Formula	Symmetry	Case	Functional	Remark	Result	experiment
CsLiI2	Immm	(001) surface, 8.6 Å film	HSE06	-	calculated energy gap 4.48 eV	-
hafnium titanium copper silicide Hf2TiCu4Si4	Immm, No. 71	-	PET-OMAD-S (machine-learned potential)	-	compression modulus 143 GPa	-
Sn5Ge8Si	Cm, No. 8	Sn-site Bi (site 2 of 5), 1/15 substitution	r2SCAN+SOC	doubtful: it includes the strain energy of another functional's geometry	substitutional energy 1.12 eV	-
Hf7C2N5	I4/mmm, No. 139	-	PET-OMat-S (machine-learned potential)	-	VRH shear modulus G 157.4 GPa; Hill Young's modulus EH 390.7 GPa; second-order elastic constant C11 454.3 GPa; second-order elastic constant C12 188.1 GPa; second-order elastic constant C13 116.6 GPa; second-order elastic constant C33 508.2 GPa	-
manganese cobalt boride Mn2Co21B6	Fm-3m, No. 225	Co-site Ni (3-fold site), 1/21 substitution	HSE06	doubtful: it includes the strain energy of another functional's geometry	substitutional energy -0.99 eV	-
La5Ag2Sn	I4/mcm	-	r2SCAN+SOC	-	mean density of states in a window of roughly ±0.4 eV centred on EF 1.191 states/eV per atom	-
K2PdNiH6	P-3m1	(11-20) surface, 8.4 Å film	GAM	doubtful: it includes the strain energy of another functional's geometry	surface energy 0.33 J/m2	-
AgHg2GaSeS3	Cm	-	PBEsol	-	volume per atom 24.0 Å^3/atom	-
Mn5FeCo6 intermetallic	Cmmm, No. 65	-	HSE06	-	calculated energy gap 0.00 eV	-
Li2SrAsH	Cmcm, No. 63	neutral H monovacancy, 40-atom host supercell	LDA	-	net spin magnetic moment per cell 1 μ_B; maximum local spin moment 0.115 μ_B	-
Cu2GeTe3 (copper germanium telluride)	Cm, No. 8	Cu-site Pt, 1/10 substitution	PBEsol	-	substitutional energy 0.26 eV	-
sodium lithium iridium oxide Na2Li2IrO4	C2/m, No. 12	(001) face, 6.0 Å thick film	HSE06	doubtful: a missing or small moment may come from starting with too little spin, or none	work function 3.34 eV	-
Rh4Co5 intermetallic	I4/mmm, No. 139	(110) face, 10.8 Å thick film	PBEsol	-	mean nearest-neighbour distance 2.449 Å; film thickness (nucleus to nucleus) 8.956 Å; shortest interatomic distance d_min 2.385 Å	-
AmI2 (americium(II) iodide)	P2_1/c, No. 14	(001) face, 15.2 Å thick film	HSE06	-	calculated energy gap 2.28 eV	-
TaTe2Br2	C2/m	I substituting for Te (4-fold site), 1 in 16	HSE06+D3(BJ)	doubtful: it includes the strain energy of another functional's geometry	substitutional energy 0.02 eV	-
Ag2Al7 intermetallic	P-31m, No. 162	-	SevenNet-0 (machine-learned potential)	-	E_f 0.00 eV atom⁻¹	-
CaCo2Sn2 intermetallic	I4/mmm, No. 139	(101) face, 11.7 Å thick film	WC	-	mean density of states in a window of roughly ±0.2 eV centred on EF 0.908 states/eV per atom	-
Y2GeSb	Cmcm	(001) surface, 8.2 Å film	r2SCAN	-	mean nearest-neighbour distance 2.885 Å; film thickness (nucleus to nucleus) 6.989 Å; shortest interatomic distance d_min 2.581 Å	-
Zn2SSe	Pm	Cl substituting for S (site 1 of 3), 1 in 6	PBEsol	-	substitutional energy 1.55 eV	-
VFe8 intermetallic	I4/mmm, No. 139	-	r2SCAN	doubtful	calculated energy gap 0.00 eV	-
Mg2Sc6N	Fm-3m	neutral N vacancy, 36-atom cell, from the pure elements	r2SCAN	-	formation energy 4.88 eV	-
LaAg6Al2 intermetallic	P4/mmm, No. 123	-	r2SCAN	-	lattice parameter along the a axis 4.560 Å; cell parameter along the c axis 8.537 Å	-
AgGeSeS2	C2/m	-	HSE06+D3(BJ)	doubtful: it includes the strain energy of another functional's geometry	E_f -0.20 eV atom⁻¹	-
LaMn2GeSi (100)	I4mm, No. 107	6.0 Å thick film	HSE06	doubtful	work function 3.30 eV	-
calcium indium antimonide Ca4InSb	P4/mmm, No. 123	-	PBEsol	-	E_f -0.60 eV atom⁻¹	-
body-centered cubic titanium	-	-	HSE06	-	mean density of states in a window of roughly ±0.4 eV centred on EF 1.696 states/eV per atom	-
magnesium vanadium iron oxide Mg6VFeO8	P4/mmm, No. 123	neutral O monovacancy (next to 2 Fe and 4 Mg), 32-atom cell, chemical potentials of the pure elements	PBEsol	-	formation energy 5.27 eV	-
ordered Ba0.8Ca0.2Te (11-20)	R-3m, No. 166	7.2 Å thick film	HISS	-	calculated minimum vertical band gap 1.863 eV	-
Sc2PdZn5 intermetallic	P2_1/m, No. 11	neutral Pd monovacancy, 32-atom host supercell	HSE06	-	mean density of states in a window of roughly ±0.4 eV centred on EF 0.346 states/eV per atom	-
B-Ta2O5	C2/c	(001) surface, 10.7 Å film	PBEsol	-	electron affinity (EA) 5.61 eV	Ta2O5 (phase not stated): electron affinity = 3.3 eV
SrPt3 intermetallic	C2/m, No. 12	-	r2SCAN	-	mean density of states in a window of roughly ±0.4 eV centred on EF 0.545 states/eV per atom	-
Au4Ag3Al	P4/mmm	-	optB88-vdW	-	mean density of states in a window of roughly ±0.4 eV centred on EF 0.272 states/eV per atom	-